CdCoC2O6 [R-3] by mBJ => net magnetization 0.30 μ_B/atom
molysite (iron trichloride), ultrathin sheet, 2-layer stack by HSE06 (remark: not the ground state) => net magnetization 1.25 μ_B/atom